Computed values

beta-trisilicon tetranitride, vacancy on the nitrogen sublattice neighboring a vacancy on the silicon sublattice, on the N site with 3 Si neighbours at a mean 1.74 Å, net spin 0 μB at charge -1 and 1 μB at charge -2, in a metastable form at charge -2 by DFT-HSE06 (remark: a lower electronic state was found; one charge is never the lowest (negative U); such values missed their lab check) → relaxation energy (charge -1, from the geometry of charge -2) 2.48 eV, relaxation energy (charge -2, from the geometry of charge -1) 2.99 eV
amorphous Al2O3 with 7.2 OH per 100 Å² of surface, butylamine adsorbed, 1.11 nm² cell by rev-vdW-DF2//r2SCAN+rVV10 (remark: not checked against measurements; one patch of a glass that a learned potential made; the slab has a lower form) → molecular adsorption energy (negative if bound) -1.57 eV
monoclinic hafnium dioxide, hydrogen interstitial defect neighboring a nitrogen interstitial defect, net spin 1 μB at charge +3 and 0 μB at charge +2, in a metastable form at charge +2 by DFT-r2SCAN (remark: the pair isn't bound at some charges) → mass-weighted displacement ΔQ between the charge states (+3/+2) 3.46 amu^½ Å, largest displacement of an atom between the charge states (+3/+2) 0.39 Å
WCl6/monolayer MoS2, freestanding, coverage 0.72 per nm², intact by r2SCAN+rVV10 → deformation energy of the surface 0.00 eV, deformation energy of the adsorbate 0.00 eV, interaction energy of the deformed adsorbate and surface -0.52 eV, nonlocal dispersion term of the adsorption energy -0.38 eV
Si (elemental silicon), cadmium substitutional, charge 0, spin 1, about C3v symmetry, nucleus: Si with 4 Si at 2.36 Å, 3.73 Å from the atom with the most spin, mean of 6 alike by r2SCAN on HSE06 geometries (remark: the ground state is unsure) → net spin on the atom (in its Voronoi cell) 0.035 electrons
aqueous conversion of [Ge(C3H2O4)2(H2O)2] (octahedral, singlet, ligand bound by 4 carboxyl O) to [Ge(C3H2O4)(C3H3O4)(OH)(H2O)2] (octahedral, singlet, ligand bound by 3 carboxyl O, protonated at carboxyl O), balanced by liquid water; ligand, in any protonation state: malonate by PBE0-D3(BJ)/SMD//B3LYP-D4 with no outer waters (remark: not checked against measurements) → standard Gibbs energy change at 25 °C 5.6 kJ/mol
the reaction N(CH3)2* → CH3NCH2* + H* on Mo/N-terminated β-Mo2N(001) by rev-vdW-DF2 (remark: this method missed its lab check) → activation barrier from the adsorbed reactant 0.49 eV
monoclinic zirconium oxide (space group P21/c), oxygen vacancies, fourfold O site, charge +2, no free-carrier scattering, 1e20 defects/cm³, axes a < b < c by PBEsol (partly with r2SCAN force constants) + T-matrix and Boltzmann transport (remark: the same calculation in r2SCAN missed its lab check on dopants that give free carriers; the defect's scattering is probably a little low; the host's anharmonic force constants fit less well than usual; a lower structure may have been missed; this charge state may not be the stable one) → lattice thermal conductivity at 300 K (along a) 8.79 W/(m K), lattice thermal conductivity at 300 K (along b) 10.2 W/(m K), lattice thermal conductivity at 300 K (perpendicular to a and b) 7.82 W/(m K)
α-cristobalite SiO2(101) with a single-silanol density of 4.9 nm⁻², band of the O-H stretch of hydrogen-bonded OH bonded to Hf and Si (one mode per cell) at the reacting site before the step O-HfCl3* + H2O → O-HfCl2(OH)* + HCl (earlier: HfCl4 binds at O-H and loses Cl as HCl), 1.6 nm² cell by r2SCAN+rVV10 (remark: such values missed their lab check in r2SCAN+rVV10; rough for a hydrogen-bonded group) → anharmonic wavenumber (Morse estimate) 3326 cm-1
gas-phase dissociative electron attachment e⁻ + (SiMe2OMe)2O → CH3OSi(CH3)2OSi(CH3)2OCH2⁻ (rearranged) + H, parent molecule: 1,3-dimethoxytetramethyldisiloxane by PBE0-D3(BJ)//ωB97X-D3(BJ) (remark: not checked against measurements) → thermochemical threshold energy at 0 K 2.50 eV
product complex (PC) for the ligand exchange VOCl3(g) + BH3(g) → VH(O)Cl2(g) + BH2Cl(g), singlet by ωB97M-V//ωB97X-D3(BJ) (remark: not checked against measurements) → enthalpy at 298 K relative to the separated reactants -57.0 kJ/mol
non-polar orthorhombic (Pbcn) HfO2 with Zr on 25% of the cation sites, with the dopants filling adjacent cation planes in turn, normal to the polar phase's c axis, stress-free, Hf24Zr8O64 cell by DFT (LDA) (remark: not checked against measurements) → energy relative to the polar Pca21 phase 133.7 meV per formula unit
CHCHC on Pt(111) by rev-vdW-DF2 → net Bader charge on the adsorbate -0.22 e, work function change on adsorption (one adsorbate per 1.29 nm²) -0.54 eV, highest harmonic wavenumber of the adsorbate 3048 cm-1
H on the clean (001) surface of monoclinic WO3, coverage 0.92 per nm² by RPBE-D3//r2SCAN+rVV10 (remark: not checked against measurements; the gap nearly closes, so it's sensitive to the cell and method) → adsorption energy (negative if bound) -2.73 eV, adsorption energy (against half a free H2 molecule) -0.44 eV
GeO2 on Ge(001) (model 2), Ge atom (bonded to 2 O at 1.83 to 1.85 Å and 1 Ge at 2.64 Å; 0.0 Å from the defect's centre; 1.5 Å into the amorphous GeO2 from the interface) at a Ge dangling bond (backed by two O and one Ge) (charge -1; 1.5 Å into the amorphous GeO2 from the interface) in a stack by DFT-HSE06 (remark: one small model of the interface) → intrinsic-atomic-orbital (IAO) charge of Ge (ground state) 0.65 e
Ni(CH3C(O)CHC(CH2)O) adsorbed on Ni/Si-terminated NiSi(111) by rev-vdW-DF2 → Ni-O bond length within the adsorbate 1.91 Å